Computed values

## Cs3RbCl4 (Im-3m)
GGA-PBEsol results
hole mass (harmonic mean over directions): 1.221 m_e
shear modulus (Hill average): 11.05 GPa
Young's modulus (Hill average): 27.77 GPa
highest zone-centre vibration of the computed cell: 126.3 cm⁻¹
energy of mixing from RbCl and CsCl in the Pm-3m structure: 6.662 meV/atom
Poisson's ratio (Hill average): 0.256

## HfZrS4 (Pc)
GGA-PBE results
hole mass (harmonic mean over directions): 0.374 m_e

## HfGe2N4 (Fd-3m)
GLLB-SC results
hole mass (harmonic mean over directions): 0.843 m_e

## Sc2InGaO6 (R3)
TPSS results
hole mass (harmonic mean over directions): 1.466 m_e
energy of mixing from ScInO3 and ScGaO3 in the R32 structure: -2.835 meV/atom

## Na4MoWO8 (F-43m)
r2SCAN+rVV10 results
hole mass (harmonic mean over directions): 6.972 m_e
energy of mixing from Na2WO4 and Na2MoO4 in the Fd-3m structure: -0.085 meV/atom

## Cs3KLi2La2Cl12 (P-4m2)
GGA-PBE results
remark: doubtful
hole mass (harmonic mean over directions): 2.071 m_e

## BeCd4Se2Te3 (Cm)
GGA-PBEsol results
hole mass (harmonic mean over directions): 0.203 m_e

## LiY3S3Se2 (P-62m)
LDA results
remark: doubtful
hole mass (harmonic mean over directions): 0.843 m_e

## Al5As2PSb2 (C2)
WC results
hole mass (harmonic mean over directions): 0.242 m_e

## Al2Ga4P3As3 (P1)
PBEsol+D3 results
hole mass (harmonic mean over directions): 0.194 m_e

## LiAgBa2F6 (Fm-3m)
r²SCAN results
remark: doubtful
hole mass (harmonic mean over directions): 3.602 m_e

## HfZr2S4Se2 (Cm)
r2SCAN+D3(BJ) results
hole mass (harmonic mean over directions): 0.316 m_e
energy of mixing from Hf3S4Se2 and Zr3S4Se2 in the C2/m structure: -0.552 meV/atom